Simulation summary

Q: What does DFT (r2SCAN) give for La₃CdAl₃Ge₂ (No. 189)?
A: The formation energy is -0.60 eV/atom.

Task: estimate the WC result for LuIr₂ (No. 227).
Answer: formation energy -0.78 eV/atom